Calculated properties

At the PBEsol level, WRe (P4/nmm) shows an E$_{form}$ of 0.1 eV atom⁻¹.

At the r2SCAN level, the (11-21) surface of CaHf$_3$B$_8$ (P6/mmm) shows a surface formation energy of 2.8 J m⁻².

At the strained cells' levels (r2SCAN, without spin-orbit coupling) level, CsCuO (Cmcm) (temperature: 600, bands: hse06, carriers: holes, doping: 19) shows a deformation potential constant for holes of 2.2 eV.

At the r2SCAN level, FeBe$_2$Si (F-43m) shows a calculated band-gap energy of 0.0 eV.

At the r2SCAN+rVV10 level, CuGaTeSe (Cc) (temperature: 300) shows a κ$_L$ along c at 300 K (r2SCAN-BTE) of 9.19 W m⁻¹ K⁻¹.

According to PBEsol, Zr2B2C (R-3m) has an intrinsic resistivity at 300 K of 7 μΩ·cm.

At the r2SCAN level, Ti5HgB8 (Pmmm) shows an E$_{form}$ of -0.9 eV atom⁻¹.

At the r2SCAN level, ZrNbN (P4/mmm) shows an E$_{form}$ of -1.3 eV atom⁻¹.

At the r2SCAN+rVV10 level, the (100) surface of K3NaMg2Si2O8 (Pca21) shows a surface formation energy of 1.1 J m⁻².

According to r2SCAN+rVV10, ScNi (Pm-3m) has a bulk modulus K of 120 GPa.

According to r2SCAN, Rb3Zn4As4Br (Amm2) has an E$_{form}$ of -0.7 eV atom⁻¹.

At the HSE06 level, willemite-type Zn$_2$GeO$_4$ shows a calculated minimum direct energy gap of 4.07 eV. In the lab, it shows a band gap of 4.68 eV.